Simulation summary

[r2SCAN] BaAg10Ga2 in Fmmm, No. 69: R(450 nm) = 70 %, R(550 nm) = 76 %, R(633 nm) = 79 %, R(650 nm) = 79 %
[r2SCAN] Sr2MgRh2 in P4/mbm, No. 127: principal EFG component V_zz at the Sr site = -8.92 ×10²¹ V/m², EFG asymmetry parameter η at the Sr site = 0.12, unsigned quadrupole coupling constant (QCC) of Sr = 65.8 MHz, max. NQR freq. (Sr) = 11.0 MHz, principal EFG component V_zz at the Mg site = 2.63 ×10²¹ V/m², EFG asymmetry parameter η at the Mg site = 0.00
[r2SCAN] Ti4NbN in C2/c: unsigned quadrupole coupling constant (QCC) of N = 0.664 MHz, max. NQR freq. (N) = 0.517 MHz
[r2SCAN] MgZn2WN4 in I-42m: hole effective mass m_h* in the (001) plane = 1.2 m_e, m_h* (∥ c) = 1.3 m_e